Within PBE, In4AlGa3As4Sb4 [R3m] is found to have an energy of formation of -0.2 eV per atom.